First-principles data

| crystal | symmetry | case | functional | remark | result |
|---|---|---|---|---|---|
| exit-channel complex of the gas-phase W(CH<sub>3</sub>)F<sub>5</sub> + Al(CH<sub>3</sub>)<sub>3</sub> → W(CH<sub>3</sub>)<sub>2</sub>F<sub>4</sub> + Al(CH<sub>3</sub>)<sub>2</sub>F ligand exchange | - | singlet | ωB97X-D3(BJ) | - | Al-F distance (bond that the reaction forms) 1.82 Å; Al-F Mayer bond order (bond that the reaction forms) 0.57 |
| amorphous InGaZnO<sub>4</sub> with 6.9 OH/nm² | - | band of the C-C stretch of CH3 bonded to C (mixed with the rock of CH3 bonded to C; the lower in wavenumber of 2 such; 2 modes per cell) at the reacting site after the step O-H* + Si(OEt)4 → O-Si(OEt)3* + EtOH, 1.2 nm² cell | rev-vdW-DF2 | one small patch, and a learned potential made the glass; the product may have lower forms | mean length of the stretching bonds 1.518 Å |
| alpha-quartz GeO2 | P3121 | Si on Ge's site next to Si on Ge's site, charge 0, C1 symmetry, local vibrational mode: the 4th highest of 16 | r²SCAN | may lie within the host's longitudinal optical band | share of the mode's kinetic energy (on an O 1.62 Å from the defect's Si, the higher in share of 2 such) 0.25; share of the mode's kinetic energy (on one of the defect's two Si) 0.15; share of the mode's kinetic energy (on an O 1.63 Å from the defect's Si, the highest in share of 4 such) 0.13; share of the mode's kinetic energy (on an O 1.63 Å from the defect's Si, the 2nd highest in share of 4 such) 0.09; share of the mode's kinetic energy (on an O 1.63 Å from the defect's Si, the 3rd highest in share of 4 such) 0.08; share of the mode's kinetic energy (on the other of the defect's two Si) 0.07 |
| a single W adatom on Ti(0001) under 1.5% of biaxial tension | - | - | transition-state theory on r2SCAN+rVV10 | not checked against measurements; functionals disagree on its spin; the prefactor is assumed, and may be tenfold off | rate per path of exchange with a surface atom (25 °C) 0.044 s⁻¹; rate per path of exchange with a surface atom (100 °C) 39 s⁻¹; rate per path of exchange with a surface atom (250 °C) 94000 s⁻¹; rate per path of exchange with a surface atom (400 °C) 7.6e+06 s⁻¹ |
| orthorhombic O<sub>3</sub>PbZr | - | Si<sub>Pb</sub>, on the 4g site with 4 O neighbours at a mean 2.50 Å | DD-RSH-CAM | this charge state isn't settled | distance from the Si atom to its nearest neighbour, O (charge +2) 1.64 Å; displacement of the Si atom from the lattice site (charge +2) 0.72 Å; distance from the Si atom to its nearest neighbour, O (charge 0) 1.75 Å; displacement of the Si atom from the lattice site (charge 0) 0.60 Å; distance from the Si atom to its nearest neighbour, O (charge -2) 1.74 Å; displacement of the Si atom from the lattice site (charge -2) 0.62 Å |
| bare Pt(111) | - | ordered monolayer of the alcohol C10H5F17O (R-OH → RO* + ½ H2, R = 1H,1H,2H,2H-perfluorodecyl), 2.5 molecules per nm², 1 per cell | rev-vdW-DF2 | not checked against measurements | reaction energy per molecule (from the uncoated surface and the gas, negative if favourable) -0.21 eV; reaction energy per area (from the uncoated surface and the gas, negative if favourable) -0.5 eV/nm²; work function of the uncoated surface 5.99 eV |
| aqueous-phase hydrolysis of the Ga-O linkage by H<sub>3</sub>O⁺ in the Ga(OH)<sub>2</sub>(H<sub>2</sub>O)-OGa(OH)<sub>2</sub>(H<sub>2</sub>O) cluster representing Ga<sub>2</sub>O<sub>3</sub> | - | 3 further explicit waters, etchant at 1 mol/L, hydrolysis | PBE0-D3(BJ)/SMD//B3LYP-D4 | this method missed its lab check; the metal has fewer neighbors than in many solids, so may react far more easily than its film; the metal may hold too few waters; ωB97M-V's barriers on metals are below measured ones; forms with a further bridge, which can be much lower, were left out | Gibbs energy barrier at 25 °C (largest rise from the reactants or any minimum reached first) 32.5 kJ/mol; log10 of the Eyring rate per bond in s⁻¹ (25 °C, 1 mol/L of etchant) 7.1 |
| Au | Fm-3m | P on Au's site at the 1/2⟨110⟩ 60° dislocation, Burgers vector 1/2⟨110⟩, line along ⟨110⟩, glide plane (111), one defect per 8.7 Å of line | GGA-PBEsol | - | distance from P to its nearest atom (in the bulk) 2.56 Å; Löwdin charge of P (in the bulk) -0.57 e |